DFT results

- SnTi2Ba3O9 [Cmm2, No. 35]: DFT-HSE06 theoretical max. energy gap near E_F 3.996 eV, theoretical E_gap (HOMO-LUMO) 3.996 eV
- SnGa2O4 [Ama2], neutral Sn vacancy, 42-atom cell: PBE0 theoretical max. energy gap near E_F 2.637 eV, theoretical E_gap (HOMO-LUMO) 2.637 eV
- V2HfCaO8 [I-4m2, No. 119], v_V× defect (site 1 of 2), 36-atom supercell: DFT-HSE06 (remark: doubtful) theoretical max. energy gap near E_F 1.145 eV
- orthorhombic cadmium stannate, Ru_Cd defect, 1 of 8 replaced: DD-r2SCANH (remark: doubtful: the k-mesh, or the interpolation on it, may be too coarse) theoretical max. energy gap near E_F 1.011 eV, theoretical E_gap (HOMO-LUMO) 0.000 eV, total spin moment per cell 0.500 μB, largest local magnetic moment (spin contribution) 0.376 μB